DFT results

- BaSrH3NSe6 [P-62c]: PBE frequency of the highest optical mode at Γ in the computed cell 2259 cm^-1
- Si5C3 [P-43m]: MEAM (force field) frequency of the highest optical mode at Γ in the computed cell 997.1 cm^-1, ΔE_mix vs. Fd-3m Si and Fd-3m C 50.33 meV per atom